DFT results

| formula | symmetry | method | result |
|---|---|---|---|
| tetragonal CeRh2P2 | #129 | DFT-r2SCAN | minimum Rh–P interatomic distance 2.34 angstrom; minimum Ce–P interatomic distance 3.10 angstrom |
| monoclinic Zr8Co2N | #12 | DFT-r2SCAN | minimum Zr–N interatomic distance 2.24 angstrom; minimum Zr–Co interatomic distance 2.56 angstrom |
| monoclinic Rb2TbScTe4 | #10 | r2SCAN+rVV10 | minimum Sc–Te interatomic distance 2.98 angstrom; minimum Tb–Te interatomic distance 3.08 angstrom; minimum Rb–Te interatomic distance 3.56 angstrom |
| orthorhombic MoTe2 | #64 | r2SCAN+rVV10 | minimum Mo–Te interatomic distance 2.72 angstrom |
| orthorhombic Sr2Bi2O7 | #74 | DFT-r2SCAN | minimum Bi–O interatomic distance 2.05 angstrom; minimum Sr–O interatomic distance 2.40 angstrom |
| hexagonal Sc4SbS3 | #194 | DFT-r2SCAN | minimum Sc–S interatomic distance 2.61 angstrom; minimum Sc–Sb interatomic distance 2.89 angstrom |
| rhombohedral Li2Cd(CO3)2 | #148 | r2SCAN+rVV10 | minimum C–O interatomic distance 1.29 angstrom; minimum Li–O interatomic distance 1.93 angstrom; minimum Cd–O interatomic distance 2.28 angstrom |
| L-Mg2NF | - | DFT-r2SCAN | minimum Mg–F interatomic distance 2.12 angstrom; minimum Mg–N interatomic distance 2.12 angstrom |